DFT results

Task: estimate the HSE06 on r2SCAN geometries result for a single interstitial Sr atom in a-AlN (ensemble mean over amorphous models, lowest-energy site in each) (remark: not checked against measurements; a learned potential made the glass; a charge between them is left out, as it didn't stay on the guest).
Answer: transition level (0/2+) above Ev 2.44 eV

Task: estimate the r2SCAN with HSE06 band edges result for a platinum substitutional on titanium in tetragonal perovskite PbTiO3 (remark: spin-orbit coupling matters here, and is left out; less sure for a partly filled d or f shell; the host's gap is unsure).
Answer: transition level (2−/0) above Ev 1.71 eV, transition level (2−/0) below Ec 1.34 eV, transition level (4−/2−) above Ev 2.07 eV and transition level (4−/2−) below Ec 0.99 eV

Task: estimate the HSE06 hybrid DFT result for an antimony substitutional on aluminum in ordered In0.5Al0.5P [P-4m2, No. 115].
Answer: double donor level (1+/2+) above Ev 0.96 eV, double donor level (1+/2+) below Ec 1.31 eV, donor level (0/1+) above Ev 1.27 eV, donor ionization energy (0/1+) 0.99 eV, acceptor ionization energy (1−/0) 2.11 eV and acceptor level (1−/0) below Ec 0.16 eV

Q: What does HSE06 on r2SCAN geometries give for an extra Co atom in amorphous Al3O3N (mean over cells' lowest sites) (remark: not checked against measurements; a learned potential made the glass)?
A: The triple donor level (2+/3+) above Ev is 0.72 eV, the double donor level (1+/2+) above Ev is 2.07 eV, the donor level (0/1+) above Ev is 3.89 eV and the acceptor ionization energy (1−/0) is 4.18 eV.